Calculated properties

crystal; space group; case; functional; result
MoCr₄Al; #216; under uniaxial strain of +1.5% in the [110] direction, other dimensions fixed; DFT (LDA); density of states N(E) averaged over approximately E_F ± 0.2 eV 0.663 states/eV per atom
Ti₃GaC; #221; (001) plane strained biaxially by +3%; r²SCAN-L; "density of states N(E) averaged over approximately E_F ± 0.2 eV 0.723 states/eV per atom; E(ε) − E(0) 25.88 meV atom⁻¹; avg. in-plane stress (+ = tension) 9.605 GPa"
Ti₃Ta₅; #123; -; BLYP; density of states N(E) averaged over approximately E_F ± 0.2 eV 1.905 states/eV per atom
NbMnGa; #107; -; WC; "density of states N(E) averaged over approximately E_F ± 0.2 eV 1.138 states/eV per atom; mean Fermi velocity ⟨v_F⟩ 1.916 10⁵ m/s; maximum spin magnetic moment on a single atom 0.001 Bohr magnetons"
W3Nb3Pt2; Pmm2; -; hybrid DFT (HSE06); "density of states N(E) averaged over approximately E_F ± 0.2 eV 0.721 states/eV per atom; G_VRH 107.4 GPa; VRH-averaged elastic modulus E 284.4 GPa; Poisson's ratio from the Hill-averaged bulk and shear moduli 0.323; longitudinal wave speed c_L in a polycrystal 5.145 km s⁻¹; polycrystalline shear wave velocity 2.629 km s⁻¹"
Au3Cu2; P-3m1; +1.2% uniaxial strain along [11-20]; DFT (r2SCAN); "density of states N(E) averaged over approximately E_F ± 0.2 eV 0.304 states/eV per atom; uniaxial stress (tension positive) -0.414 GPa"
Pd2Ni2In2BiSb; Pm; -; DFT-PBEsol; density of states N(E) averaged over approximately E_F ± 0.2 eV 0.501 states/eV per atom
Pt₃TeSe₃S₂; #8; (010) plane strained biaxially by -4.5%; DFT (LDA); density of states N(E) averaged over approximately E_F ± 0.2 eV 0.252 states/eV per atom